Relaxed structures from a DFT study of HfCp2Me2 adsorbed on amorphous SiO2 with 2.1 OSiMe3 and 2.1 OH per nm²

They can include metastable forms and reference structures, such as a clean host or a free molecule. Learned potentials proposed many of the starting structures, and made any amorphous part.

A slab (C21H52HfO60Si32), relaxed in r2SCAN+rVV10 with the first 34 atoms held:
166
Lattice="12.0481 0 0 -0.1842 12.0409 0 0 0 35" pbc="T T F"
H 6.495 8.504 5
H 1.397 2.37 5.221
H 5.891 4.253 5.189
H 11.44 11.547 5.236
O 0.269 11.591 5.618
O 0.771 2.226 5.933
O 8.161 3.645 6.092
H 10.633 4.226 6.212
Si 6.606 3.958 6.436
Si 6.571 8.685 6.449
Si 0.771 0.764 6.654
O 7.192 10.182 6.744
H 2.94 4.14 6.884
Si 9.444 3.98 7.027
O 5.941 2.668 7.147
O 7.549 7.546 7.092
O 5.076 8.57 7.086
O 2.237 0.405 7.21
O 6.488 5.182 7.481
O 9.145 0.083 7.704
O 11.695 0.874 7.784
O 9.067 5.368 7.81
O 3.884 10.753 7.875
O 9.703 2.679 7.951
Si 7.654 6.183 7.968
Si 7.948 10.878 8
Si 3.326 0.06 8.346
Si 10.2 1.178 8.301
Si 4.285 9.267 8.312
O 8.806 9.659 8.647
O 2.967 8.441 8.835
O 6.863 11.426 9.101
O 5.329 9.28 9.562
O 2.308 11.819 9.685
Si 3.013 4.298 8.331
O 3.008 5.894 8.455
O 4.471 1.165 8.66
Si 5.363 2.516 8.667
O 4.385 3.75 8.987
O 1.808 3.599 9.162
O 7.325 6.43 9.533
Si 2.846 7.019 9.573
O 6.528 2.616 9.808
O 10.332 1.092 9.907
Si 9.207 9.474 10.211
O 1.404 6.785 10.28
O 11.734 3.258 10.547
O 10.687 10.018 10.485
O 4.138 7.019 10.569
Si 1.301 3.318 10.678
O 9.009 7.965 10.72
Si 7.105 11.478 10.698
O 9.037 3.169 10.776
Si 10.452 2.358 10.925
Si 4.964 8.391 10.905
Si 7.603 2.437 11.011
Si 7.667 7.08 10.968
Si 2.014 0.294 11.14
O 7.924 0.854 11.089
O 8.189 10.364 11.101
O 1.976 1.928 11.222
O 0.324 11.833 11.369
O 6.41 7.992 11.493
O 1.679 4.582 11.653
O 5.847 11.246 11.685
Si 1.152 6.13 11.752
O 3.955 9.24 11.837
Si 11.41 10.622 11.799
O 7.956 6.029 12.148
O 11.688 6.165 12.342
O 2.764 11.62 12.267
O 10.716 1.847 12.424
O 0.237 9.383 12.353
O 7.119 2.788 12.521
O 1.937 7.193 12.715
O 10.319 11.268 12.84
Si 3.363 10.262 12.941
Si 5.961 11.212 13.327
Si 1.145 8.481 13.355
H 8.017 10.323 13.382
Si 10.305 0.728 13.508
Si 8.255 6.355 13.732
O 6.233 0.679 13.847
Si 7.344 1.842 13.844
O 9.705 7.094 13.814
O 7.161 10.229 13.821
O 8.764 1.06 13.904
Si 11.226 6.571 13.877
O 2.282 9.5 13.881
O 4.584 10.638 13.923
H 7.048 8.248 14.093
O 7.118 7.321 14.364
O 0.103 7.832 14.4
H 4.527 4.435 14.501
O 8.408 5.024 14.6
H 7.774 4.3 14.707
O 11.23 0.828 14.807
O 11.465 5.331 14.846
O 7.067 2.763 15.133
H 10.703 9.775 15.106
H 4.015 1.618 15.205
H 5.667 5.475 15.347
C 4.972 4.644 15.479
H 1.494 11.189 15.513
H 0.68 2.767 15.737
H 1.952 3.985 15.85
H 4.847 7.762 15.901
H 9.302 10.513 15.906
C 10.381 10.342 15.981
H 4.166 4.986 16.133
C 4.532 1.719 16.161
Si 5.77 3.103 16.156
Si 11.285 11.953 16.185
C 1.047 3.607 16.332
H 4.993 0.759 16.4
Si 11.806 4.947 16.427
H 4.235 10.329 16.353
C 1.065 11.703 16.375
H 1.77 0.615 16.492
H 8.506 8.385 16.47
H 6.859 10.83 16.454
H 9.766 3.568 16.671
C 4.465 8.17 16.826
H 3.779 1.933 16.926
H 6.883 6.333 16.916
H 1.336 6.833 16.857
H 10.552 9.706 16.853
C 4.143 9.527 17.067
C 10.228 4.386 17.228
H 1.324 3.233 17.322
H 9.516 5.215 17.252
C 0.418 6.45 17.308
H 11.73 7.258 17.304
H 1.283 11.088 17.253
C 8.229 8.009 17.442
H 9.704 1.065 17.477
C 6.806 10.862 17.549
C 10.761 0.835 17.635
C 7.361 6.924 17.68
H 11.286 1.772 17.819
C 6.517 3.321 17.839
H 7.323 4.057 17.838
H 6.089 11.647 17.817
H 7.791 11.173 17.911
C 4.195 7.445 18.016
H 6.931 2.371 18.187
H 4.337 6.384 18.157
H 10.392 4.054 18.256
H 0.635 6.21 18.353
C 3.701 9.642 18.401
H 10.835 0.226 18.541
Hf 6.138 8.94 18.504
H 5.763 3.639 18.565
C 8.635 8.526 18.695
H 9.274 9.381 18.853
H 3.42 10.557 18.898
C 3.73 8.355 18.989
C 7.22 6.774 19.082
H 6.62 6.031 19.587
C 8.021 7.759 19.707
H 3.466 8.119 20.009
C 6.007 9.769 20.584
H 5.248 10.555 20.65
H 8.119 7.915 20.769
H 6.968 10.21 20.872
H 5.76 9.026 21.351

A slab (C21H52HfO60Si32), relaxed in r2SCAN+rVV10 with the first 34 atoms held:
166
Lattice="12.0481 0 0 -0.1842 12.0409 0 0 0 35" pbc="T T F"
H 6.495 8.504 5
H 1.397 2.37 5.221
H 5.891 4.253 5.189
H 11.44 11.547 5.236
O 0.269 11.591 5.618
O 0.771 2.226 5.933
O 8.161 3.645 6.092
H 10.633 4.226 6.212
Si 6.606 3.958 6.436
Si 6.571 8.685 6.449
Si 0.771 0.764 6.654
O 7.192 10.182 6.744
H 2.94 4.14 6.884
Si 9.444 3.98 7.027
O 5.941 2.668 7.147
O 7.549 7.546 7.092
O 5.076 8.57 7.086
O 2.237 0.405 7.21
O 6.488 5.182 7.481
O 9.145 0.083 7.704
O 11.695 0.874 7.784
O 9.067 5.368 7.81
O 3.884 10.753 7.875
O 9.703 2.679 7.951
Si 7.654 6.183 7.968
Si 7.948 10.878 8
Si 3.326 0.06 8.346
Si 10.2 1.178 8.301
Si 4.285 9.267 8.312
O 8.806 9.659 8.647
O 2.967 8.441 8.835
O 6.863 11.426 9.101
O 5.329 9.28 9.562
O 2.308 11.819 9.685
Si 3.011 4.297 8.332
O 3.004 5.893 8.456
O 4.471 1.164 8.66
Si 5.363 2.516 8.667
O 4.384 3.749 8.987
O 1.806 3.597 9.163
O 7.323 6.433 9.533
Si 2.845 7.019 9.573
O 6.529 2.615 9.808
O 10.33 1.091 9.907
Si 9.203 9.472 10.211
O 1.404 6.787 10.283
O 10.684 10.015 10.479
O 11.733 3.253 10.557
O 4.139 7.017 10.567
Si 1.301 3.316 10.68
O 9.004 7.966 10.725
Si 7.1 11.479 10.697
O 9.037 3.165 10.786
Si 10.451 2.352 10.933
Si 4.959 8.392 10.905
Si 7.6 2.435 11.015
Si 7.661 7.079 10.97
Si 2.01 0.292 11.14
O 7.923 0.852 11.092
O 8.183 10.362 11.101
O 1.976 1.926 11.223
O 0.319 11.832 11.365
O 6.405 7.993 11.498
O 1.682 4.581 11.652
O 5.834 11.249 11.673
Si 1.153 6.128 11.754
O 3.942 9.236 11.833
Si 11.406 10.62 11.793
O 7.949 6.026 12.146
O 11.69 6.159 12.344
O 0.236 9.382 12.346
O 2.756 11.616 12.268
O 10.714 1.835 12.431
O 7.109 2.785 12.524
O 1.933 7.193 12.72
O 10.307 11.258 12.829
Si 3.354 10.258 12.941
H 7.975 10.267 13.265
Si 5.948 11.211 13.315
Si 1.137 8.48 13.354
Si 10.289 0.712 13.507
Si 8.256 6.329 13.734
O 6.225 0.674 13.843
Si 7.33 1.841 13.849
O 9.703 7.072 13.815
O 7.16 10.227 13.784
O 8.753 1.061 13.909
Si 11.227 6.562 13.881
O 2.272 9.5 13.886
O 4.578 10.629 13.917
H 7.001 8.189 14.067
O 7.123 7.285 14.388
O 0.09 7.837 14.399
H 4.493 4.464 14.545
O 8.423 4.984 14.577
H 7.764 4.291 14.726
O 11.207 0.777 14.817
O 11.481 5.326 14.851
O 7.046 2.751 15.143
H 3.997 1.627 15.157
H 10.521 9.729 15.16
H 5.658 5.486 15.384
C 4.962 4.654 15.516
H 1.318 10.986 15.718
H 0.58 2.71 15.778
H 9.096 10.553 15.809
H 1.901 3.873 15.897
C 10.155 10.341 15.987
C 4.482 1.727 16.131
H 6.616 10.191 16.07
Si 5.738 3.091 16.162
H 4.178 4.994 16.199
Si 11.126 11.914 16.217
H 4.908 0.759 16.4
C 0.973 3.54 16.369
Si 11.795 4.938 16.437
H 4 9.814 16.523
C 0.874 11.564 16.532
H 1.635 0.444 16.64
H 8.213 8.343 16.607
H 9.697 3.653 16.693
H 1.413 6.742 16.844
H 3.706 1.964 16.865
H 10.221 9.729 16.89
C 6.079 10.47 16.964
H 6.735 6.2 17.14
H 4.252 7.299 17.082
C 10.191 4.457 17.242
C 4.7 10.273 17.204
H 9.511 5.312 17.258
C 0.475 6.419 17.301
H 11.831 7.265 17.283
H 9.527 1.155 17.353
H 1.221 3.168 17.366
H 0.994 10.982 17.45
C 10.551 0.859 17.6
C 8.008 7.956 17.592
H 11.114 1.769 17.809
C 6.473 3.256 17.857
H 7.331 3.93 17.873
C 7.237 6.809 17.874
C 6.636 11.1 18.109
H 6.803 2.276 18.213
C 4.277 7.471 18.164
H 7.668 11.39 18.233
H 10.342 4.131 18.274
H 0.684 6.183 18.348
H 3.32 7.932 18.434
H 10.518 0.269 18.52
C 4.408 10.764 18.494
H 5.731 3.633 18.566
H 4.325 6.487 18.644
C 8.459 8.489 18.829
Hf 5.983 8.789 18.788
H 9.077 9.365 18.96
H 3.448 10.72 18.984
C 5.598 11.282 19.051
C 7.211 6.629 19.275
H 6.674 5.857 19.805
C 7.972 7.66 19.865
H 5.702 11.71 20.036
H 8.13 7.807 20.921
C 5.469 8.911 20.967
H 4.478 9.355 21.108
H 5.452 7.909 21.41
H 6.169 9.506 21.563
